Computed values

A surface Hf atom (bonded to 7 O and H; 3.7 Å below the adsorbate-free surface's top heavy atom) beside intact adsorbed AlHMe2 on a-HfO₂ (6.7 OH/nm²) (coverage 0.84 per nm²) was studied in PBEsol ΔSCF on r2SCAN+rVV10 geometries (remark: its lab check passed, but had no case like this; one small patch, and a learned potential made the glass; less sure for a transition metal in a compound), where its Hf 4f7/2 core-level shift with respect to the substrate line equals 0.28 eV.